We ran HSE06 on r2SCAN geometries on a Ga atom (bonded to 4 O; 3.42 Å from the defect) at an O vacancy (charge +2; the missing O was bonded to 3 Ga; nearest metals Ga at 1.6 Å, Ga at 2.3 Å, Ga at 3.0 Å, Ga at 3.2 Å and Ga at 3.3 Å) in amorphous In-Ga-Zn oxide (In:Ga:Zn = 1:4:1) (remark: such values missed their lab check; a learned potential made the glass; includes a lasting rearrangement of the glass) and found that its C_Q(⁷¹Ga) is 22.3 MHz. When the N–Ga complex (N_{O}–Ga_{Mg}) in cubic magnesium oxide (MgO) in #225 (charge +1, spin 1/2, about C2v symmetry, nucleus: Mg with 5 O at 2.08 to 2.11 Å and 1 N at 2.22 Å, 2.22 Å from the atom with the most spin) is calculated with DD-PBE0 on HSE06 geometries, the C_Q(²⁵Mg) is 0.86 MHz and the Voronoi spin population of the atom is -0.003 electrons. When the S–Ge complex (S_{O}–Ge_{Si}) in quartz (silica) in #154 (charge -1, spin 1/2, about C1 symmetry, nucleus: O with 2 Si at 1.60 to 1.62 Å, 4.24 Å from the atom with the most spin) is calculated with DFT-HSE06 (remark: a lower, rearranged state exists), the ¹⁷O principal hyperfine coupling constant (smallest in magnitude) is -5.48 MHz, the ¹⁷O A-tensor eigenvalue of intermediate magnitude is -5.62 MHz, the ¹⁷O principal hyperfine coupling constant (largest in magnitude) is -8.88 MHz and the core correction A_1c to the ¹⁷O Fermi-contact hyperfine coupling is 0.70 MHz. When HCOO adsorbed on Ir(111) precovered with 7.8 Cl per nm² (1.03 nm² cell) is calculated with RPBE//rev-vdW-DF2 (remark: the same calculation in rev-vdW-DF2 missed its lab check on clean surfaces; the search may have missed a lower arrangement of the layer), the ΔE_form with H2O, CH4 and H2 gases as the energy reference is 3.30 eV and the E_ads − E_ads(clean surface), positive if weaker is 1.27 eV. We ran DFT-HSE06 on Ga-site Sr in tetragonal AlGaSb2 in #115 (an ordered alloy) and found that its minimum Sr–Sb interatomic distance in charge state 0 is 3.06 Å, its strontium displacement from the lattice site in the 0 charge state is 0.88 Å, its minimum Sr–Sb interatomic distance in charge state -1 is 3.09 Å and its strontium displacement from the lattice site in the -1 charge state is 1.00 Å. When an In atom (bonded to 6 O at 2.12 to 2.27 Å) in amorphous In-Zn oxide (In:Zn = 2:1) (defect-free, quenched sample 5) is calculated with r2SCAN with semicore states (remark: such values missed their lab check, which had only other elements; a learned potential made the glass), the ¹¹⁵In NMR quadrupolar coupling parameter C_Q is -162 MHz. When oxygen occupying the silicon site at a triple Shockley fault with (5,3) stacking on the (0001) plane of hexagonal silicon carbide (SiC) in #186 (4H polytype, Zhdanov numbers counted towards the Si face, charge 0, relative to its hexagonal site in the bulk) is calculated with r2SCAN (VASP) (remark: not checked against measurements), the relative defect energy ΔE at a cubic (k) site 0.9 Å from the fault mid-plane towards the anion-polar face is 0.003 eV, the site energy ΔE in a hexagonal (h) stacking environment, 1.6 Å from the centre of the planar defect towards the cation-terminated face is -0.009 eV, the relative defect energy ΔE at a cubic (k) site 3.5 Å from the fault mid-plane towards the anion-polar face is 0.006 eV, the segregation energy in a cubic-stacked layer 4.1 Å from the fault centre towards the cation face is 0.000 eV and the relative defect energy ΔE at a cubic (k) site 13.5 Å from the fault mid-plane towards the anion-polar face is 0.024 eV. When an unsupported (100) film with a thickness of 1.1 nm, made of tetragonal copper dialuminide (CuAl2) in #140 (11 atomic layers, both faces Al-terminated and cut 1.09 Å above the next Al layer, with 3.5 Cl atoms/nm² adsorbed in an ordered layer on the top face) is calculated with RPBE on rescaled r2SCAN geometries (remark: partly reconstructed from the ideal cut), the Fermi-level DOS normalized per conductor atom is 0.368 states/(eV atom).